First-principles data

At the r²SCAN ΔSCF on r²SCAN+rVV10 geometries level, a surface Hf atom (bonded to 6 O, and to F of the adsorbate; 1.2 Å below the adsorbate-free surface's top heavy atom) beside intact adsorbed hexafluorobutadiene on bare monoclinic HfO2(001) (coverage 0.95 per nm²) (remark: its lab check passed, but had no case like this; the surface is metastable, as it has a lower form; its calibration, in a metal, may not carry over; at best metastable, as a reacted form is lower; a bond of the surface opens; less sure for a transition metal in a compound) shows an EB(Hf 4f7/2) (adsorbate-free surface E_vac = 0, calibrated to one experimental line) of 22.38 eV.